Calculated properties

Q: What does TASK give for an O vacancy near the interface of amorphous HfO2 on amorphous Al2O3 (0.9 Å into the amorphous Al2O3 from interface 1) (remark: one site in one model; a metastable level in HSE06; a lower structure may be missing; the same calculation in HSE06 missed its lab check)?
A: The thermodynamic transition level ε(+2/+1) relative to the valence band maximum of amorphous HfO$_2$ is 3.58 eV.

Q: What does HSE06 give for niobium substituting for hafnium near the interface of amorphous HfO$_2$ on amorphous SiO$_2$ (layer: amorphous HfO$_2$, distance from interface 2: 0.2 Å, bonded atoms: 7 O) (remark: one site in one model; the glass itself may hold the carrier; includes a wider rearrangement of the stack; not converged with the cell's size; this method missed its lab check)?
A: The thermodynamic transition level ε(-3/-4) relative to the valence band maximum of amorphous HfO$_2$ is 5.48 eV, the E$_{CBM}$(a-HfO$_2$) − ε(-3/-4) is 0.08 eV, the thermodynamic transition level ε(-3/-4) relative to the valence band maximum of amorphous SiO$_2$ is 5.94 eV and the E$_{CBM}$(a-SiO$_2$) − ε(-3/-4) is 1.53 eV.